First-principles data

PBE+D3(BJ) predicts that SbVSe4 in P-6m2 has a ΔH$_{f}$ of -0.26 eV per atom.
PET-OMat-S (machine-learned potential) gives magnesium silicon nitride in P-6m2 a ΔH$_{f}$ of -0.53 eV per atom.
DFT-PBE gives MnNi$_{9}$Si$_{2}$ in P4/mmm a ΔH$_{f}$ of -0.32 eV per atom.
DFT-r2SCAN predicts that MgPbSe$_{2}$ in R-3m (remark: doubtful: it includes the strain energy of another functional's geometry) has a ΔH$_{f}$ of -1.02 eV per atom.
DFT-r2SCAN predicts that La$_{2}$RuAlO$_{6}$ in R-3 (remark: doubtful: it includes the strain energy of another functional's geometry) has a ΔH$_{f}$ of -3.03 eV per atom.
DFT-PBE gives Cu2ZnHfSe4 in I-42m (remark: doubtful: it includes the strain energy of another functional's geometry) a ΔH$_{f}$ of -0.61 eV per atom.
PBE+D3(BJ) gives Li$_{2}$TaNbAs$_{2}$Cl$_{2}$ in P-6m2 a ΔH$_{f}$ of -0.58 eV per atom.
PET-OMAD-S (machine-learned potential) gives NbHf$_{7}$Si$_{8}$ in Pmmm a ΔH$_{f}$ of -0.52 eV per atom.